Simulation summary

Task: estimate the r2SCAN+rVV10 result for a Pbcn ZrO2 (111) slab in vacuum (5 cation layers) (reference cell for hkl: 5.0 × 5.6 × 5.2 Å, O → NH substitutions per face: 2 per 48 Å²) (remark: not checked against measurements; the Pbcn crystal isn't quite a minimum; it may have no barrier to the lower form; only metastable).
Answer: mean cation–N bond length for 4-coordinate N at the surface 2.14 angstrom, average Bader charge of surface N_4c -1.70 e, average bond length of surface NH2 bonded to 1 metal atom 2.05 angstrom, average q_Bader of surface NH2 bound to 1 cation -0.58 e, mean cation–O bond length for 2-coordinate O at the surface 2.02 angstrom and average Bader charge of surface O_2c -1.30 e